First-principles data

Calculations on monoclinic Gd<sub>2</sub>PdGe<sub>2</sub> (C2/m, monoclinic) with r2SCAN (remark: the magnetic order is undecided) yield a magnetization M of 0.00 Bohr magnetons per atom.
With r2SCAN, we obtain for monoclinic Ca<sub>2</sub>Sn<sub>3</sub>O<sub>8</sub> (C2/m, monoclinic) an elastic shear modulus of 51 GPa and a Young's modulus E of 135 GPa.
Calculations on tetragonal Ba<sub>6</sub>Ga<sub>2</sub>O<sub>8</sub>(O<sub>2</sub>) (I4/m, tetragonal) with HSE06 yield a calculated direct band gap of 4.30 eV.
With RPBE, we obtain for triclinic CuNiSe<sub>2</sub>(10-1) (P-1, triclinic) (slab: large) a RPBE adsorption energy of OH of 1.11 eV, a RPBE adsorption energy of OOH of 4.23 eV and a RPBE adsorption energy difference (OH minus OOH) of -3.12 eV.